Computed values

r2SCAN+rVV10 gives AgZnBSe$_{3}$ (P2$_{1}$, #4) a calculated bandgap energy of 1.9 eV.
GW (G0W0@r2SCAN) predicts that Na$_{3}$Zr$_{2}$ClO$_{6}$ (Cm, #8) (start: r²SCAN) has a calculated bandgap energy of 5.6 eV.